First-principles data

Calculations on Hg6S5Te (C2) with PET-OMat-S+D3(BJ) (machine-learned potential) yield a lowest optical phonon at the zone centre (negative if imaginary) of 13.27 cm⁻¹.
With HSE06, we obtain for Ti2SiMoC4 (No. 156) a density of states within about 0.4 eV of the Fermi level of 0.259 states/eV per atom.
With PBEsol+SOC, we obtain for MoPt3 (No. 221) (under biaxial strain of +0.75% in the (001) plane) a magnetic moment of 0.39 μB/atom.
With HSE06, we obtain for Cu2HgSiS4 (No. 121) (at 4 GPa) a calculated band gap of 1.81 eV.
Calculations on Mg2Pb5S5Se2 (Cm) (-3% uniaxial strain along [010], other dimensions held) with r2SCAN yield a mean distance to the nearest neighbour of 2.745 Å, a shortest distance from Se to its first shell of neighbours of 2.837 Å and a longest distance from Se to its first shell of neighbours of 3.215 Å.
Calculations on C4H5NO3 (No. 19) (at 3 GPa) with HSE06+D3 yield a calculated smallest direct gap of 5.713 eV.
With r2SCAN+D3(BJ), we obtain for Ta6Te3S (No. 38) (at 6 GPa) a lattice constant a of 4.777 Å, a lattice constant b of 4.786 Å, a lattice constant c of 17.32 Å, a density of 12.58 g/cm³, a mean distance to the nearest neighbour of 2.723 Å and a shortest distance from Ta to its first shell of neighbours of 2.560 Å.
With r2SCAN+rVV10, we obtain for Ge2TeSe6 (No. 12) a shortest distance from Te to its first shell of neighbours of 2.772 Å and a longest distance from Te to its first shell of neighbours of 2.780 Å.
Calculations on C4H6 (No. 12) with OFR2 (remark: doubtful) yield a hole mass (harmonic mean over directions) of 1.406 m_e.
Calculations on MgLa3N (No. 47) (biaxially strained by -3% in the (010) plane, cell otherwise fixed) with v2-sregTM yield a density of states within about 0.2 eV of the Fermi level of 1.018 states/eV per atom.
With PBEsol, we obtain for VC (P-6m2) a bulk modulus of 290 GPa.
With r2SCAN, we obtain for TiZrN2 (No. 12) (lattice fixed to that of HfZrN2) a mean distance to the nearest neighbour of 2.225 Å and a mean distance from the Ti site to its 6 nearest neighbours of 2.246 Å.
Calculations on MoSn2S2Se4 (No. 156) (at 4.5 GPa) with rev-vdW-DF2 yield a reflectance at 589 nm of 43.28 %, a refractive index at 589 nm of 4.243, an extinction coefficient at 589 nm of 1.560, a refractive index at 193 nm of 1.573 and an extinction coefficient at 193 nm of 2.385.
With HSE06, we obtain for NiMoO3 (No. 148) (remark: doubtful: it includes the strain energy of another functional's geometry) a formation energy of -1.59 eV/atom.
With PBEsol+SOC, we obtain for UCo5Si3 (No. 123) (under biaxial strain of +2.25% in the (001) plane) a magnetic moment of 0.58 μB/atom.
With r2SCAN, we obtain for RbMg4As3 (P4/mmm) (on the lattice of RbMg4Sb3) an electron effective mass of 0.16 m_e.
Calculations on Nb8Co4SnSb3 (No. 8) (under biaxial strain of -3.6% in the (100) plane) with r2SCAN yield a volume of 17.1 Å³/atom.
Calculations on Si4Ge3Sn (No. 25) with SevenNet-l3i5 (machine-learned potential) yield a volume of 23.2 Å³/atom.
Calculations on AgAlSe2 (No. 115) with AM05 (remark: doubtful: it includes the strain energy of another functional's geometry) yield an energy relative to the I-42d order of 30.62 meV/atom.
Calculations on Fe4CoIn5 (No. 123) with PBEsol (remark: doubtful) yield a volume of 15.2 Å³/atom.
With PBEsol, we obtain for Pt4Al5Ge (Cmmm) (on the lattice of Ru4Al5Ge) a density of states within about 0.2 eV of the Fermi level of 0.251 states/eV per atom.
Calculations on YbFeIn5 (No. 123) with r2SCAN (remark: not the ground state; doubtful: two programs disagree under PBEsol) yield a density of states within about 0.2 eV of the Fermi level of 0.473 states/eV per atom.
Calculations on Pd5Cu2Sb (No. 139) with PBEsol yield a density of states within about 0.2 eV of the Fermi level of 0.448 states/eV per atom, a shear modulus (Hill average) of 53.58 GPa, a Young's modulus (Hill average) of 146.4 GPa, an elastic constant C11 of 252.8 GPa, an elastic constant C12 of 131.8 GPa and an elastic constant C13 of 166.8 GPa.
Calculations on MgCePd2P2 (No. 164) (lattice fixed to that of MgCeNi2P2) with N12-SX yield a calculated band gap of 0.00 eV.